PET-OMAD-S (machine-learned potential) run on Ti3Mo3Co7 (R3m), +1.5% biaxial strain in the (11-20) plane finished: energy relative to the unstrained cell = 6.868 meV/atom, mean in-plane stress, positive in tension = 5.841 GPa
PBEsol run on α-LiFeO2-type LiInO2, +2.4% equibiaxial strain in (001), other strain components zero finished: energy relative to the unstrained cell = 11.13 meV/atom, mean in-plane stress, positive in tension = 6.802 GPa
PET-OMat-S (machine-learned potential) run on Ag3Cu3Sn2 (Pm), under uniaxial strain of +2% in the [001] direction finished: energy relative to the unstrained cell = 0.530 meV/atom, uniaxial stress, positive in tension = 0.410 GPa
MEAM (force field) run on MnCo (Pm-3m), -3% biaxial strain in the (111) plane finished: energy relative to the unstrained cell = 21.86 meV/atom, mean in-plane stress, positive in tension = -10.49 GPa
SevenNet-l3i5 (machine-learned potential) run on Ga2Al3N5 (R3m), +4.5% shear, axes [11-20] and [1-100] finished: energy relative to the unstrained cell = 8.562 meV/atom, shear stress = 5.528 GPa
MEAM (force field) run on LiMg2 (P6_3/mmc), under uniaxial strain of -2% in the [0001] direction finished: energy relative to the unstrained cell = 1.004 meV/atom, uniaxial stress, positive in tension = -0.753 GPa
PET-OMat-S (machine-learned potential) run on TiGeSi (Fdd2), -1.6% (001) biaxial strain finished: energy relative to the unstrained cell = 8.862 meV/atom, mean in-plane stress, positive in tension = -6.059 GPa
r²SCAN run on ScAlIn2O6 (R3), +2.4% biaxial strain in the (10-10) plane, other dimensions held finished: energy relative to the unstrained cell = 15.27 meV/atom, mean in-plane stress, positive in tension = 9.092 GPa
MACE-MPA-0 (machine-learned potential) run on sulvanite Cu3NbS4, under uniaxial strain of +1% in the [001] direction finished: energy relative to the unstrained cell = 0.555 meV/atom, uniaxial stress, positive in tension = 0.828 GPa
PET-OMat-S (machine-learned potential) run on LiRhAl2 (Fm-3m), +1% biaxial strain in the (001) plane finished: energy relative to the unstrained cell = 0.786 meV/atom, mean in-plane stress, positive in tension = 0.978 GPa
PBEsol run on SiO2 (P2_13), under uniaxial strain of +1.2% in the [110] direction finished: energy relative to the unstrained cell = 0.054 meV/atom, uniaxial stress, positive in tension = 0.683 GPa
SevenNet-l3i5 (machine-learned potential) run on naquite (FeSi), +1.6% (001) biaxial strain finished: energy relative to the unstrained cell = 3.556 meV/atom, mean in-plane stress, positive in tension = 3.211 GPa
SevenNet-l3i5+D3(BJ) (machine-learned potential) run on AgAlTe2 (I-42d), +0.75% (001) biaxial strain finished: energy relative to the unstrained cell = 0.338 meV/atom, mean in-plane stress, positive in tension = 0.239 GPa
PBE run on Hf2TiC3 (P2/m), -3.6% (001) biaxial strain (remark: doubtful: it includes the strain energy of another functional's geometry) finished: energy relative to the unstrained cell = 88.65 meV/atom
PBE+D3(BJ) run on Nb2W2S7Se (P3m1), under uniaxial strain of -1.5% in the [1-100] direction finished: energy relative to the unstrained cell = 2.555 meV/atom, uniaxial stress, positive in tension = -2.873 GPa
PET-MAD-S 1.6 (machine-learned potential) run on TaReSi (Ima2), +1.5% (100) biaxial strain finished: energy relative to the unstrained cell = 5.692 meV/atom, mean in-plane stress, positive in tension = 4.011 GPa